We ran r2SCAN meta-GGA on Sr2CdWO6 in P21/c and found that its net magnetic moment is 0.00 μB/atom.
When AlCr3 in Pm-3n is calculated with r2SCAN meta-GGA, the net magnetic moment is 0.00 μB/atom.
When FeGa4Rh5 in P4/mmm is calculated with r2SCAN meta-GGA, the net magnetic moment is 0.00 μB/atom.
When AlAu2Zn in Fm-3m is calculated with r2SCAN meta-GGA, the net magnetic moment is 0.00 μB/atom.
We ran r2SCAN meta-GGA on MgHg2Cd2Te5 in C2 and found that its net magnetic moment is 0.00 μB/atom.
We ran r2SCAN meta-GGA on SbSc4Te3 in P63/mmc and found that its net magnetic moment is 0.00 μB/atom.
We ran r2SCAN meta-GGA on Pt3Sb4Th3 in I-43d and found that its net magnetic moment is 0.00 μB/atom.
We ran HSE06+D3 on GeLi2MgTe4 in I-4 and found that its net magnetic moment is 0.00 μB/atom.
When F48In8NbSc7 in R-3 is calculated with PBE0 (remark: the magnetic order is undecided), the net magnetic moment is 0.03 μB/atom.
When InNi4Zr in F-43m is calculated with r2SCAN meta-GGA, the net magnetic moment is 0.04 μB/atom.
We ran r2SCAN meta-GGA on As4Sc8Se3 in C2/m and found that its net magnetic moment is 0.00 μB/atom.
We ran r2SCAN meta-GGA on Ta3AlC2 in P63/mmc and found that its net magnetic moment is 0.00 μB/atom.